Computed values

| Compound | Symmetry | Case | Method | Remark | Energy of the lowest plasmon for the best-conducting or the mean polarisation [eV] |
|---|---|---|---|---|---|
| half-Heusler SnCuMg | - | wavelength: 633, thickness: 10 | PBEsol, for the best-conducting or the mean polarisation | - | 1.83 |
| Au2CaSi2 | I4/mmm | - | r2SCAN, for the best-conducting or the mean polarisation | above a zero of ε1 at 2.22 eV that is too damped to count | 14.40 |
| Fe2Ti2Ba2As4O | I4/mmm | - | r2SCAN, for the best-conducting or the mean polarisation | above a zero of ε1 at 0.69 eV that is too damped to count | 13.01 |
| PdLiTe2 | R-3m | - | r2SCAN, for the best-conducting or the mean polarisation | above a zero of ε1 at 0.83 eV that is too damped to count | 6.78 |
| BiLaTe5 | Cmcm | - | r2SCAN+D4, for the best-conducting or the mean polarisation | above a zero of ε1 at 1.33 eV that is too damped to count | 15.84 |
| Pt2S5 | Pmmm | - | r2SCAN+rVV10, for the best-conducting or the mean polarisation | - | 1.79 |
| SrBa2C6F5 | P-6m2 | - | r2SCAN, for the best-conducting or the mean polarisation | - | 2.23 |
| Li5Cu12Al12 | I-43m | wavelength: 1240, thickness: 10 | r2SCAN, for the best-conducting or the mean polarisation | - | 14.68 |
| Au3AgRb3 | Imm2 | - | r2SCAN, for the best-conducting or the mean polarisation | - | 6.20 |
| WTaSe | P4/nmm | - | r2SCAN, for the best-conducting or the mean polarisation | above a zero of ε1 at 2.38 eV that is too damped to count | 23.04 |
| NbSrO3 | Pnma | - | r2SCAN, for the best-conducting or the mean polarisation | - | 2.22 |
| Nb3Ta3Ba5CsO18 | Pmm2 | - | r2SCAN, for the best-conducting or the mean polarisation | - | 2.05 |
| Zr7Al2ZnN11 | Cm | wavelength: 555, thickness: 200 | r2SCAN, for the best-conducting or the mean polarisation | above a zero of ε1 at 1.72 eV that is too damped to count | 15.52 |
| TiScN2 | Fd-3m | - | r2SCAN, for the best-conducting or the mean polarisation | - | 1.90 |
| Zr2CI2 | P-3m1 | - | r2SCAN, for the best-conducting or the mean polarisation | above a zero of ε1 at 0.70 eV that is too damped to count | 18.64 |